According to r²SCAN, an O atom (bonded to 1 In, 1 Ga and 2 Zn; 2.78 Å from the defect) at an O vacancy holding one H (charge -1; as H on metal; the missing O was bonded to 2 In and 2 Zn; nearest metals Zn at 1.6 Å, Zn at 2.2 Å, In at 2.3 Å, In at 2.6 Å and Zn at 3.1 Å) in InGaZnO<sub>4</sub> in the amorphous state (remark: such values missed their lab check; a learned potential made the glass; it may ionize in a larger cell; metals trap two of the electrons, and in HSE06 such forms are almost never as stable as charge +1; includes a lasting rearrangement of the glass; the sign means little, as η is near 1) has a ¹⁷O NMR quadrupolar coupling parameter C_Q of -2.71 MHz and an EFG asymmetry parameter η of 0.91.